Calculated properties

| Formula | Space group | Case | Theory | Remark | Defect formation energy [eV] |
|---|---|---|---|---|---|
| trigonal BaSi$_{2}$ | - | neutral Si antisite on the Ba site (Si$_{\mathrm{Ba}}$), 27-atom cell, Si-rich growth conditions | TM | doubtful: it includes the strain energy of another functional's geometry | 1.86 |
| Ag$_{5}$Zn$_{2}$Ga$_{4}$ | P$\bar{1}$ | neutral vacant Ag site (Va$_{\mathrm{Ag}}$) (site 3 of 3), 33-atom supercell, elemental reference states | SOGGA | doubtful: it includes the strain energy of another functional's geometry | 0.92 |
| SnSi$_{4}$ | Imma | neutral vacant Si site (Va$_{\mathrm{Si}}$) (site 4 of 4), 50-atom cell, Si-rich growth conditions | r2SCAN meta-GGA | - | 2.15 |
| BaMg6Ag4 | P-6m2 | neutral Mg vacancy (11-fold site), 33-atom cell, from the pure elements | PET-OMat-S (machine-learned potential) | - | 1.15 |
| Sc$_{4}$InGa$_{3}$N$_{8}$ | P3m1 | neutral vacant Sc site (Va$_{\mathrm{Sc}}$) (site 4 of 4), 48-atom supercell, elemental reference states | r2SCAN meta-GGA | - | 9.97 |
| Hf$_{3}$AlCN | P$\bar{3}$m1 | neutral native Hf interstitial (Hf$_{\mathrm{i}}$), 48-atom supercell, elemental reference states | optB88-vdW | doubtful: it includes the strain energy of another functional's geometry | 2.18 |
| Hf$_{3}$Zr$_{2}$S$_{6}$Se$_{4}$ | P3m1 | neutral vacant Hf site (Va$_{\mathrm{Hf}}$) (next to 6 Se), 45-atom supercell, elemental reference states | r2SCAN+D3(BJ) | - | 8.19 |
| Ti$_{6}$CoSb$_{2}$ | P$\bar{6}$2m | neutral vacant Sb site (Va$_{\mathrm{Sb}}$), 27-atom supercell, elemental reference states | PET-MAD-S 1.6 (machine-learned potential) | - | 3.60 |
| Ti$_{3}$Cu | Pm$\bar{3}$n | neutral B interstitial (B$_{\mathrm{i}}$), 32-atom cell, Ti-rich growth conditions | r2SCAN meta-GGA | - | 0.71 |
| YInSnBr$_{6}$ | P312 | neutral native Sn interstitial (Sn$_{\mathrm{i}}$), 27-atom supercell, elemental reference states | HSE06 hybrid DFT | - | 1.72 |
| Ag14GaSn | Amm2 | neutral Ag vacancy (site 6 of 7), 32-atom cell, from the pure elements | r2SCAN+SOC | doubtful: it includes the strain energy of another functional's geometry | 0.35 |
| YRhPt2 | P4/mmm | neutral Y-on-Pt antisite, 32-atom cell, from the pure elements | PET-OMAD-S (machine-learned potential) | - | 0.24 |